First-principles data

crystal, symmetry, method, energy of formation [eV per atom]
Al3As2P, P3m1, LDA, -0.51